First-principles data

| Crystal | Space group | Theory | Volume per atom [A^3/atom] |
|---|---|---|---|
| Mn$_2$Pd$_4$InBi | C2/m | DFT (r2SCAN) | 17.1 |